First-principles data

r2SCAN+rVV10 run on cubic Rb₂MgMnF₆ in Fm3̄m, point defect Au_Mg, 1-in-4 replacement finished: net spin magnetization integrated over the cell = 19 μ_B, largest atomic spin magnetic moment = 4.456 μ_B